Computed values

formula & space group & system & method & result \\
\hline
GdAcV2O8 & I-4m2, no. 119 & - & r2SCAN & other spins edge below the valence band top 0.02 eV; other spins edge above the conduction band bottom 0.07 eV \\
RbFeScS3 & Cmcm, no. 63 & - & r2SCAN & computed band gap 0.07 eV \\
YbCu4Ga8 & I4/mmm, no. 139 & - & r2SCAN & states at the Fermi level 0.28 per eV per atom \\
Y2Pt5Cu2Zn & P4/mbm, no. 127 & - & r2SCAN & nearest neighbours (Pt–Cu) 2.51 Å; nearest neighbours (Y–Cu) 2.64 Å; nearest neighbours (Pt–Zn) 2.76 Å \\
Tl2GdP2S7 & C2/m, no. 12 & Mössbauer signal from 155Gd nuclei & r²SCAN+rVV10 & isomer shift against a source in SmPd3 (Gd) 0.57 mm/s; quadrupole coupling (Gd) -6.31 mm/s; field gradient Vzz (Gd) -14.3 ×10²¹ V/m²; field gradient's asymmetry (Gd) 0.38 \\
6H-perovskite Ba3LuIr2O9 & - & - & r2SCAN & formation energy -2.37 eV/atom \\
RbNp(SO4)2 & P21/c, no. 14 & - & r2SCAN & sizes of spin moments (with spin-orbit coupling, Np) 3.43 μB; net spin moment (with spin-orbit coupling) 3.89 μB per formula unit \\
Fr2CeCl6 & P-3m1, no. 164 & - & r²SCAN+U & volume 34.5 Å³/atom \\
NbMnCoRu & F-43m & - & r2SCAN & electrons per atom (filled shells, Nb 4d) 4.2; band centre from the Fermi level (filled shells, Nb 4d) -3.08 eV; electrons per atom (filled shells, Mn 3d) 5.5; band centre from the Fermi level (filled shells, Mn 3d) -2.82 eV; electrons per atom (filled shells, Co 3d) 7.8; band centre from the Fermi level (filled shells, Co 3d) -2.35 eV \\
lanthanum monotelluride & P63/mmc, no. 194 & - & r²SCAN+rVV10 & mean Bader basin volume (La) 27.0 Å³; mean Bader basin volume (Te) 40.8 Å³ \\
ScCoPtGa & F-43m, no. 216 & - & r2SCAN & wavelength (dip in reflectance) 600 nm; reflectance (dip in reflectance) 46 % \\
C5H9NO5Rh & P-1, no. 2 & - & r²SCAN+rVV10 & mean Bader basin volume (N) 11.2 Å³; mean Bader basin volume (H) 6.1 Å³; mean Bader basin volume (Rh) 13.4 Å³; mean Bader basin volume (C) 7.5 Å³; mean Bader basin volume (O) 15.2 Å³ \\
NH4PdCl3 & P-4m2, no. 115 & - & r²SCAN shifted to the HSE06 gap & refractive index at long wavelengths 3.05; electronic permittivity 9.33; refractive index at 589 nm 8.86; birefringence at long wavelengths 0.047; birefringence at 589 nm 0.656; onset of direct absorption at 1 per μm 2.05 eV \\
Ni5Al6 & Immm & - & r2SCAN & resistivity times mean free path along worst axis 14.2 ×10⁻¹⁶ Ω m² \\
Ta4V2Au3C3 & C2/c, no. 15 & - & r2SCAN & states at the Fermi level per eV per atom of its element (Ta 5d) 0.70; states at the Fermi level per eV per atom of its element (V 3d) 1.32; states at the Fermi level per eV per atom of its element (Au 5d) 0.17; states at the Fermi level per eV per atom of its element (C 2p) 0.079 \\
MgFeGe & Pnma, no. 62 & - & r2SCAN & field gradient Vzz (Ge) 5.47 ×10²¹ V/m²; field gradient's asymmetry (Ge) 0.84; quadrupole coupling size (Ge) 25.9 MHz; highest NQR line (Ge) 4.06 MHz \\